{"compound": "AuTa4SiC2", "space_group": "No. 187", "method": "r2SCAN", "average Bader charge of Ta [e]": 1.55, "average Bader charge of Au [e]": -1.17, "average Bader charge of Si [e]": -0.98, "average Bader charge of C [e]": -2.03}
{"compound": "Ni3Co2Fe", "space_group": "No. 11", "method": "r2SCAN", "average Bader charge of Fe [e]": 0.32, "average Bader charge of Co [e]": 0.03, "average Bader charge of Ni [e]": -0.13}
{"compound": "ZnCu2NiY", "space_group": "No. 44", "method": "r2SCAN", "average Bader charge of Y [e]": 1.73, "average Bader charge of Ni [e]": -0.78, "average Bader charge of Cu [e]": -0.46, "average Bader charge of Zn [e]": -0.03}
{"compound": "MgCuRb2Cl5", "space_group": "No. 36", "method": "r2SCAN+rVV10", "average Bader charge of Rb [e]": 0.86, "average Bader charge of Cu [e]": 0.61, "average Bader charge of Mg [e]": 1.74, "average Bader charge of Cl [e]": -0.81}
{"compound": "Li5Rb2B7O14", "space_group": "No. 40", "method": "r2SCAN", "average Bader charge of Rb [e]": 0.88, "average Bader charge of Li [e]": 0.90, "average Bader charge of B [e]": 2.42, "average Bader charge of O [e]": -1.66}
{"compound": "Y7NiSe5", "space_group": "Cmcm", "method": "r2SCAN", "average Bader charge of Y [e]": 1.55, "average Bader charge of Ni [e]": -2.64, "average Bader charge of Se [e]": -1.64}
{"compound": "NiFe2MnN", "space_group": "No. 123", "method": "r2SCAN", "average Bader charge of Mn [e]": 0.82, "average Bader charge of Fe [e]": 0.62, "average Bader charge of Ni [e]": -0.47, "average Bader charge of N [e]": -1.60}
{"compound": "LaNiSi", "space_group": "P21/c", "method": "r2SCAN", "average Bader charge of La [e]": 1.40, "average Bader charge of Ni [e]": -0.92, "average Bader charge of Si [e]": -0.47}
{"compound": "CuIrLaCa", "space_group": "No. 38", "method": "r2SCAN", "average Bader charge of Ca [e]": 1.33, "average Bader charge of La [e]": 1.28, "average Bader charge of Ir [e]": -1.78, "average Bader charge of Cu [e]": -0.83}
{"compound": "Zn2Sr", "space_group": "No. 194", "method": "r2SCAN", "average Bader charge of Sr [e]": 1.23, "average Bader charge of Zn [e]": -0.62}
{"compound": "CrTlCs2Br6", "space_group": "No. 225", "method": "r2SCAN+U+rVV10", "average Bader charge of Cs [e]": 0.87, "average Bader charge of Tl [e]": 0.71, "average Bader charge of Cr [e]": 1.48, "average Bader charge of Br [e]": -0.66}
{"compound": "Cu4O9As2", "space_group": "No. 2", "method": "r2SCAN+U", "average Bader charge of Cu [e]": 1.28, "average Bader charge of As [e]": 2.82, "average Bader charge of O [e]": -1.20}
{"compound": "Pt4MgYSi2", "space_group": "No. 38", "method": "r2SCAN", "average Bader charge of Y [e]": 1.79, "average Bader charge of Mg [e]": 1.66, "average Bader charge of Pt [e]": -1.29, "average Bader charge of Si [e]": 0.85}
{"compound": "NH4CdCl3", "space_group": "No. 62", "method": "r2SCAN+rVV10", "average Bader charge of N [e]": -1.15, "average Bader charge of H [e]": 0.49, "average Bader charge of Cd [e]": 1.22, "average Bader charge of Cl [e]": -0.68}
{"compound": "GaPtMg2Ba", "space_group": "No. 123", "method": "r2SCAN", "average Bader charge of Ba [e]": 0.95, "average Bader charge of Mg [e]": 1.30, "average Bader charge of Pt [e]": -3.44, "average Bader charge of Ga [e]": -0.10}
{"compound": "FeNbTa", "space_group": "No. 107", "method": "r2SCAN", "average Bader charge of Ta [e]": 0.30, "average Bader charge of Nb [e]": 0.45, "average Bader charge of Fe [e]": -0.75}